Calculated properties

BaBi₂Nb₂O₉ (I4/mmm) by hybrid DFT (HSE06) → computed minimum direct energy gap 3.21 eV, computed band gap with SOC 2.82 eV, computed direct gap E_g,dir with spin-orbit coupling included 3.15 eV; vs experiment: band gap 3.3 eV (tetragonal)